With r²SCAN+D3(BJ), we obtain for WNb2ReS8 (space group Pmm2) (-2% biaxial strain in the (001) plane) an electronic density of states near the Fermi level (within about 0.4 eV) of 0.251 states/eV per atom, a strain energy per atom of 7.567 meV/atom and a mean in-plane stress (negative in compression) of -3.253 GPa.